At the r²SCAN+rVV10 level, SiMe3(NMe2) adsorbed on bare WC(0001), ending in W (undissociated, 1.14 molecules/nm²) (remark: at best metastable, as a reacted form is lower in r2SCAN+rVV10) shows a shortest bond from adsorbate N to surface W of 2.45 Å, a largest change in Si-N bond length on adsorption of 0.087 Å, a largest change in C-N bond length on adsorption of 0.032 Å and a largest change in C-H bond length on adsorption of 0.017 Å.